Computed values

At the MACE-MPA-0 (machine-learned potential) level, rhombohedral vanadium tungsten hafnium carbide (VWHf2C4) (R-3m, #166) shows a shear modulus (VRH average) of 183.6 GPa, an aggregate Young's modulus Y (VRH) of 461.4 GPa, a c11 of 549.8 GPa, a c12 of 184.2 GPa, a c13 of 214.6 GPa and a c33 of 518.6 GPa.